Calculated properties

Sb2Sn2O7 (space group Fd-3m, No. 227) by PBE → density 6.531 g/cm³, mean distance to the nearest neighbour 2.145 Å, lattice constant a 10.64 Å, mean distance from Sb to its 8 nearest neighbours 2.509 Å
LaYN2 (space group P4/mmm, No. 123) by PBE → density 6.320 g/cm³, mean distance to the nearest neighbour 2.561 Å, mean distance from La to its 6 nearest neighbours 2.561 Å, mean distance from Y to its 6 nearest neighbours 2.561 Å
HfSi2N4 (space group I-42d, No. 122) by PBEsol → density 6.652 g/cm³, mean distance to the nearest neighbour 1.792 Å, lattice constant a 7.098 Å, lattice constant c 5.762 Å, mean distance from Hf to its 4 nearest neighbours 2.118 Å
Cs2AgInBr5Cl (space group I4mm, No. 107) by PBEsol → density 4.829 g/cm³, mean distance to the nearest neighbour 2.881 Å, lattice constant a 7.713 Å, lattice constant c 10.68 Å, mean distance from Br to its 2 nearest neighbours 2.731 Å, mean distance from Cl to its 2 nearest neighbours 2.598 Å
Sc4AlInN6 (space group Cmmm, No. 65) by PBE → density 4.956 g/cm³, mean distance to the nearest neighbour 2.178 Å, lattice constant a 4.497 Å, lattice constant b 13.46 Å, lattice constant c 4.491 Å, mean distance from In to its 6 nearest neighbours 2.274 Å
In2ScGa3N6 (space group Cm, No. 8) by PBEsol → density 5.990 g/cm³, mean distance to the nearest neighbour 1.989 Å, lattice constant a 17.56 Å, lattice constant b 3.337 Å, lattice constant c 5.372 Å, β of the conventional cell 90.04 °
HfSnTeSSe2 (space group P1, No. 1) by r2SCAN → density 5.024 g/cm³, mean distance to the nearest neighbour 2.497 Å, mean distance from S to its 2 nearest neighbours 2.409 Å, mean distance from Te to its 2 nearest neighbours 2.748 Å
Ti3Ag (space group Imm2) by PBE → density 6.040 g/cm³, mean distance to the nearest neighbour 2.803 Å, lattice constant a 2.930 Å, lattice constant b 9.342 Å, lattice constant c 5.052 Å, mean distance from Ti to its 12 nearest neighbours 2.909 Å
In3Ga3Al2P8 (space group C2, No. 5) by PBE → density 3.898 g/cm³, mean distance to the nearest neighbour 2.416 Å, lattice constant a 8.035 Å, lattice constant b 11.29 Å, lattice constant c 8.031 Å, β of the conventional cell 90.00 °
Cu4Zn2HfTiSe8 (space group C2) by PBEsol → density 5.877 g/cm³, mean distance to the nearest neighbour 2.407 Å, lattice constant a 7.914 Å, lattice constant b 11.21 Å, lattice constant c 7.914 Å, β of the conventional cell 90.03 °
HfZrSiN4 (space group I212121) by PBEsol → density 6.821 g/cm³, mean distance to the nearest neighbour 1.844 Å, lattice constant a 6.594 Å, lattice constant b 7.209 Å, lattice constant c 7.249 Å, mean distance from Zr to its 4 nearest neighbours 2.117 Å
Zr3Si3N8 (space group R-3m) by PBEsol → density 5.152 g/cm³, mean distance to the nearest neighbour 1.970 Å, lattice constant a 5.876 Å, lattice constant c 15.20 Å, mean distance from Zr to its 4 nearest neighbours 2.090 Å
CdBi2O6 (space group Pmn21) by r2SCAN → density 8.100 g/cm³, mean distance to the nearest neighbour 2.119 Å, lattice constant a 8.007 Å, lattice constant b 5.785 Å, lattice constant c 5.544 Å, mean distance from Cd to its 6 nearest neighbours 2.334 Å
Li4H8O4I2BrCl (space group Pm, No. 6) by PBEsol → density 2.929 g/cm³, mean distance to the nearest neighbour 1.482 Å, lattice constant a 5.763 Å, lattice constant b 7.880 Å, lattice constant c 5.861 Å, β of the conventional cell 92.42 °
Lu3YO6 (space group Pm) by PBEsol → density 9.290 g/cm³, mean distance to the nearest neighbour 2.210 Å, lattice constant a 5.728 Å, lattice constant b 3.576 Å, lattice constant c 6.195 Å, β of the conventional cell 90.01 °
TaNb2CN2 (space group Pm, No. 6) by PBE → density 9.559 g/cm³, mean distance to the nearest neighbour 2.101 Å, lattice constant a 5.229 Å, lattice constant b 2.929 Å, lattice constant c 5.301 Å, β of the conventional cell 119.5 °
BaSrPt2Sb6 (space group Amm2) by PBE → density 7.923 g/cm³, mean distance to the nearest neighbour 2.874 Å, lattice constant a 7.497 Å, lattice constant b 7.514 Å, lattice constant c 10.01 Å, mean distance from Ba to its 18 nearest neighbours 3.809 Å
HfZr2SSe5 (space group Cm) by PBE+D3(BJ) → density 6.072 g/cm³, mean distance to the nearest neighbour 2.630 Å, lattice constant a 13.64 Å, lattice constant b 3.716 Å, lattice constant c 8.801 Å, β of the conventional cell 105.0 °
Sc2AlGaO6 (space group Cm) by PBE → density 4.143 g/cm³, mean distance to the nearest neighbour 1.942 Å, lattice constant a 11.96 Å, lattice constant b 3.089 Å, lattice constant c 6.408 Å, β of the conventional cell 106.8 °
ScBN2 (space group Pmc21, No. 26) by PBEsol → density 3.666 g/cm³, mean distance to the nearest neighbour 1.707 Å, lattice constant a 3.000 Å, lattice constant b 5.608 Å, lattice constant c 4.511 Å, mean distance from Sc to its 4 nearest neighbours 2.095 Å
monoclinic InGaO3 by PBE → density 6.014 g/cm³, mean distance to the nearest neighbour 1.923 Å, lattice constant a 13.20 Å, lattice constant b 3.265 Å, lattice constant c 6.087 Å, β of the conventional cell 101.8 °
LiAg3 (space group Pm-3m, No. 221) by PBEsol → density 8.584 g/cm³, mean distance to the nearest neighbour 2.828 Å, lattice constant a 3.999 Å, mean distance from Li to its 12 nearest neighbours 2.828 Å, mean distance from Ag to its 12 nearest neighbours 2.828 Å
PdPtSn8 (space group C222, No. 21) by PBEsol → density 8.835 g/cm³, mean distance to the nearest neighbour 2.783 Å, lattice constant a 6.428 Å, lattice constant b 11.42 Å, lattice constant c 6.407 Å, mean distance from Pt to its 8 nearest neighbours 2.792 Å
Sc3YAl2N6 (space group C2, No. 5) by PBE → density 4.424 g/cm³, mean distance to the nearest neighbour 2.087 Å, lattice constant a 5.401 Å, lattice constant b 9.727 Å, lattice constant c 5.399 Å, β of the conventional cell 106.8 °
TaVNbN3 (space group P3, No. 143) by PBEsol → density 9.574 g/cm³, mean distance to the nearest neighbour 2.015 Å, lattice constant a 5.092 Å, lattice constant c 5.666 Å, mean distance from Ta to its 3 nearest neighbours 2.059 Å, mean distance from V to its 3 nearest neighbours 2.002 Å
Ca3Ag3As2P (space group P-6) by r2SCAN → density 5.521 g/cm³, mean distance to the nearest neighbour 2.790 Å, lattice constant a 7.144 Å, lattice constant c 4.251 Å, mean distance from P to its 9 nearest neighbours 2.897 Å, mean distance from As to its 9 nearest neighbours 2.896 Å
ScGaO3 (space group R3c) by PBE → density 4.902 g/cm³, mean distance to the nearest neighbour 1.980 Å, lattice constant a 5.230 Å, lattice constant c 13.96 Å, mean distance from Ga to its 6 nearest neighbours 2.053 Å
InAlO3 (space group C2/m, No. 12) by PBE → density 5.592 g/cm³, mean distance to the nearest neighbour 1.945 Å, lattice constant a 11.31 Å, lattice constant b 3.092 Å, lattice constant c 6.662 Å, β of the conventional cell 104.7 °
Sn2Ge2Te3S3 (space group P21, No. 4) by rVV10 → density 4.731 g/cm³, mean distance to the nearest neighbour 2.477 Å, lattice constant a 7.599 Å, lattice constant b 10.88 Å, lattice constant c 7.602 Å, β of the conventional cell 105.8 °
LaYGa2O6 (space group I-42m, No. 121) by PBEsol → density 6.836 g/cm³, mean distance to the nearest neighbour 2.043 Å, lattice constant a 5.389 Å, lattice constant c 7.749 Å, mean distance from La to its 8 nearest neighbours 2.589 Å, mean distance from Y to its 8 nearest neighbours 2.501 Å
MgZn3S4 (space group P-43m) by PBE → density 3.465 g/cm³, mean distance to the nearest neighbour 2.376 Å, lattice constant a 5.508 Å, mean distance from Zn to its 4 nearest neighbours 2.367 Å, mean distance from Mg to its 4 nearest neighbours 2.439 Å
Hf4GeSiN8 (space group C2/m, No. 12) by PBEsol → density 9.338 g/cm³, mean distance to the nearest neighbour 1.993 Å, lattice constant a 10.61 Å, lattice constant b 6.287 Å, lattice constant c 5.947 Å, β of the conventional cell 123.8 °